Simulation summary

According to DFT-LDA, the Cu5Co2 (11-20) surface in R-3m, No. 166 (6.2 Å thick layer) has a work function of 4.45 eV.
At the r2SCAN meta-GGA level, a neutral native Nb interstitial in ordered Ta0.5Nb0.5C in P31m, No. 157 (36 atoms per supercell, pure elements as reference) shows a formation energy of 0.91 eV.
At the DFT (PBEsol) level, MgSc2Ir in P4/mmm shows a bulk modulus of 71 GPa.
At the DFT-LDA level, As substituting for Bi in Na2InBiI6 in R3 (1 in 4) (remark: doubtful: it includes the strain energy of another functional's geometry) shows a substitution energy of 1.08 eV.